First-principles data

At the r2SCAN molecular dynamics level, the recoil ejection of W from the surface of initially bare W(110), then modified (added H: 21.2 per nm²) (kick along the outward normal to the W atom, which has 10 W-W and 4 W-H bonds to the surface and lies 1.21 Å below the highest atom, 0.85 nm² cell at 0 K) (remark: this method missed its lab check on differences between elements' cohesive energies; the free atom's calculated spin isn't the real one's; it passes close to another atom) shows a critical recoil energy for the W to be ejected as WH4 of 10.5 eV. According to r2SCAN molecular dynamics, the recoil ejection of OH from the surface of GaN(10-10):OH,H (OH on each top Ga, H on each top N) (entire OH fragment knocked perpendicularly away from the surface, initially held by 1 O–Ga bond with its O atom 0.48 Å lower than the highest atom, lateral cell area 0.99 nm², 0 K) (remark: not checked against measurements; the threshold for a recoil of one of its atoms alone could be quite different) has a threshold recoil energy of 5.12 eV and a threshold recoil energy / frozen-atom removal energy of 1.04. At the r2SCAN molecular dynamics level, the recoil ejection of AlO from the surface of clean Al(111) + 1.2 O/nm² (kick along the outward normal to the group AlO as a whole with ligands that it shared with its neighbours, which has 9 Al-Al and 2 O-Al bonds to the surface and whose Al lies 0.76 Å below the highest atom, 0.83 nm² cell at 0 K) (remark: this method missed its lab check on differences between elements' cohesive energies; the threshold for a recoil of one of its atoms alone could be quite different) shows a threshold recoil energy of 10.7 eV and a threshold recoil energy / frozen-atom removal energy of 1.59.